formula  method  remark  shortest Rh(adsorbate)–Rh(surface) bond length [Å]  smallest bond length between C of the adsorbate and Rh of the surface [Å]  smallest bond length between O of the adsorbate and Rh of the surface [Å]  maximum C-C bond length within the adsorbate [Å]  adsorbate Rh–H bond length [Å]  adsorbate C–H bond length [Å]
RhO(MeCp) adsorbed on Rh(100)  rev-vdW-DF2  a bond is so stretched that an adsorbate may be little more than its pieces  2.57  2.09  1.89  1.50  1.96  1.15